Computed values

r2SCAN run on VZn2AcN4 (I-42m, #121), uniaxial strain ε = +2% along [001] (remark: without LO-TO splitting) finished: top optical phonon = 792 cm⁻¹